* cleavage of the HfCl2Br–Br bond in gas-phase HfCl2Br2: r2SCAN-D4//ωB97X-D3(BJ) (remark: not checked against measurements) bond dissociation energy (BDE) at 0 K 4.57 eV
* a shorted capacitor of tetragonal (P4mm) PbTiO3 (001) between RuO2-ended SrRuO3(001) electrodes, 17 cation planes thick, ending in PbO, cubic perovskite SrRuO3 strained to fit the film, abrupt single-domain model: PBEsol on r2SCAN+rVV10 geometries (remark: not checked against measurements; a band edge is near the Fermi level in r2SCAN+rVV10, so carriers may spill into the film) E_⊥ in the film (normal to the film plane, negative if opposing P) -3.6 MV/cm
* the reaction Ni(CH3N(CH3)CH2C(CH3)O)* → Ni* + CH3N(CH3)CH2C(CH3)O* on Ni-terminated δ-Ni2Si(100) (axes b < a < c): optB88-vdW//rev-vdW-DF2 (remark: this method puts whole depositions too far uphill) energy change of the surface reaction, each species adsorbed on its own 0.05 eV
* amorphous SiBCN with 8 at.% H (Si28B24N54C8H10 model), reaction B-C + H2O → B-OH + H-C of one molecule with one B-C bond, for a single 1.59 Å bond selected for its low transition-state energy, attacked B coordinated by 2 N and 1 C, leaving C by 3 B and 1 Si at 99°, 116° and 126° to that bond: r2SCAN+rVV10 (remark: this method missed its lab check on reaction energies; the glass is a bond-switching model; this glass's gap and easiest reactions may be those of defects) reaction Gibbs energy at 25 °C and 1 bar partial pressure of each gas -1.23 eV, reaction Gibbs energy at 400 °C and 1 bar partial pressure of each gas -0.58 eV, reaction Gibbs energy at 900 °C and 1 bar partial pressure of each gas 0.27 eV
* CoCp2 adsorbed on hydroxylated monoclinic ZrO2(-111), with 4.5 bridging OH per nm², molecular adsorbate, areal density 0.75 nm⁻²: RPBE-D3//r2SCAN+rVV10 (remark: not checked against measurements) adsorbate binding energy E_b (more negative = stronger binding) -0.82 eV
* La:HfO2 in the antipolar Pbca phase, 6.25 cation% La, with compensating V_O on 1.56% of O sites, fully relaxed Hf30La2O63 supercell, one special quasi-random structure: r²SCAN (remark: not checked against measurements) smallest of the three pseudocubic lattice parameters 5.036 Å, middle pseudocubic lattice parameter 5.109 Å, largest pseudocubic lattice parameter 5.261 Å
* the reaction Ti(NH)F3* → TiF3* + NH* on N/Ti-terminated TiN(100): rev-vdW-DF2 d(Ti–N) at the transition state for the bond being cleaved 3.96 Å, imaginary frequency of the transition state (magnitude, rigid slab) 136 cm-1, net adsorbate charge at the transition state from Bader analysis -1.22 e, zero-point energy contribution to the forward activation barrier -0.05 eV
* gaseous SiCl3(OiPr): PBE0-D3(BJ) molecular dipole moment 2.27 D, highest occupied molecular orbital (HOMO) energy -8.84 eV, calculated E_gap (HOMO-LUMO) 8.41 eV, ZPE 275.1 kJ mol⁻¹, standard molar entropy S°_m(298 K) 432 J/(mol K), harmonic vibrational frequency of the most intense IR band 1088 cm-1
* the aqueous cleavage of the Si-O bond of Si(OH)3-OSiH3 (a cluster model of SiO2) by water, 2 further explicit waters, in pure water, an alternative to the lowest path found, associative path: ωB97M-V/SMD//B3LYP-D4 (remark: this method missed its lab check) ΔG‡ at 25 °C (maximum rise in G from the reactants or any prior minimum) 97.1 kJ mol⁻¹
* Ru (ruthenium) [P63/mmc], solute element Ag at the (0001)-oriented free surface, stepped (01-19), unreconstructed, step type: A (close-packed, square microfacet), step sequence: alternating A/B, avg. terrace width: 10.5 Å, Ag line density: 1 per 8.1 Å of step, Ag adatom site: terrace hcp hollow: GGA-PBEsol (remark: not checked against measurements; on a coarse k-mesh) energy above the most favorable adatom position on the terrace 0.01 eV
* amorphous InGaZnO4, O atom (bonded to 1 In and 2 Ga at 1.83 to 2.16 Å), defect-free, quenched sample 5: HSE06 on r2SCAN geometries (remark: such values missed their lab check; a learned potential made the glass) C_Q (e²qQ/h) of ¹⁷O 5.88 MHz
* C diffusion into the Si-terminated C54-TiSi2(111) surface, axes a < b < c, 1.5 C atoms/nm², from its most stable site on the surface to that up to 2.15 Å deep: BEEF-vdW on rescaled rev-vdW-DF2 geometries (remark: not checked against measurements; the clean surface is partly reconstructed; a host atom moved far off its site) overall energy barrier without zero-point correction 1.47 eV